First-principles data

Task: estimate the PBEsol result for the (010) surface of Pb3S2Se (C2/c) (6.3 Å film).
Answer: surface energy γ 0.6 J m-2

Task: estimate the HSE06 result for Rb2NiBr4Cl2(101) surface (I4/mmm, No. 139) (17.3 Å film) (remark: doubtful: this k-mesh is coarse for a metal).
Answer: ionization potential (IP) 6.6 eV

Q: What does PBEsol give for a phosphorus substitutional on germanium in Si4C3Ge (Amm2, No. 38) (1 in 4)?
A: The average DOS within approximately ±0.4 eV of the Fermi level is 0.135 states/eV per atom.

Q: What does PBEsol give for NiWP2(10-10) surface (P63/mmc, No. 194) (11.5 Å film)?
A: The average DOS within approximately ±0.2 eV of the Fermi level is 0.430 states/eV per atom.

Task: estimate the HSE06 result for ordered Hg0.5Zn0.5S(010) surface (Pmn21, No. 31) (8.0 Å film).
Answer: mean nearest-neighbour distance 2.375 Å, slab thickness between the outermost nuclei 6.165 Å and shortest interatomic distance d_min 2.316 Å

Q: What does r2SCAN+SOC give for V3GaC(110) surface (Cmcm, No. 63) (11.3 Å film) (remark: doubtful: it includes the strain energy of another functional's geometry)?
A: The surface energy γ is 3.0 J m-2.

Task: estimate the HSE12 result for NiCu2Sn4(001) surface (C2/m, No. 12) (5.1 Å film) (remark: doubtful).
Answer: average DOS within approximately ±0.2 eV of the Fermi level 0.221 states/eV per atom

Task: estimate the WC result for a lutetium substitutional on tin in NaCl-type tin(II) selenide (1 in 16) (remark: doubtful).
Answer: substitutional energy -2.6 eV

Task: estimate the HSE06 result for Fr2NbBr6(110) surface (Fm-3m, No. 225) (7.6 Å film).
Answer: calculated energy band gap 0.0 eV

Q: What does LDA give for Te substituting for Br (next to 2 Mg and 1 Ni) in Mg2NiBr6 (C2/m) (1 in 18)?
A: The net spin magnetic moment per cell is 5 Bohr magnetons and the largest on-site spin moment is 1.326 Bohr magnetons.

Q: What does r2SCAN+D3(BJ) give for Hf2SnSSe5 (Cm, No. 8)?
A: The harmonic average of the effective mass of holes over crystal directions is 0.538 mₑ.

Task: estimate the r2SCAN result for a niobium substitutional on tantalum in Ta2V2C3 (P-1, No. 2) (1 in 10).
Answer: substitutional energy 0.1 eV

Task: estimate the r2SCAN result for neutral iron on the cobalt site (next to 6 Co, 7 Fe and 1 Pt) in Fe5Co7Pt2 (C2/m, No. 12) (28-atom cell).
Answer: average outward breathing displacement of the defect's nearest neighbours 0.006 Å and largest displacement magnitude among host-lattice atoms 0.018 Å

Q: What does vdW-DF-cx give for Cr3Si-type Ti3Pt?
A: The formation energy per atom is -0.7 eV per atom.

Task: estimate the PBEsol result for TaPd2Cu(110) surface (P4/mmm, No. 123) (4.0 Å film).
Answer: surface energy γ 2.2 J m-2

Q: What does r2SCAN give for Lu substituting for Hf in HfVS4 (P-3m1) (1 in 6) (remark: doubtful: it includes the strain energy of another functional's geometry)?
A: The substitutional energy is 0.8 eV.